Calculated properties

IrSe₂F (R3m) | hybrid DFT (HSE06) | calculated least direct gap 2.45 eV | calculated band gap with spin-orbit coupling 1.93 eV | calculated least direct gap with spin-orbit coupling 2.20 eV
Ca2Au3Si (Pmm2) | DFT (r2SCAN) | mean Bader charge (Ca) 1.45 e | mean Bader charge (Au) -0.99 e | mean Bader charge (Si) 0.08 e